Calculated properties

[r²SCAN] Ti8Al4C3O (space group P-3m1): Λ50 at room temperature (phonon BTE, r2SCAN) = 34.7 nm, four-phonon scattering fraction for heat-carrying modes at room temperature from the Boltzmann transport equation with r2SCAN = 12.2 %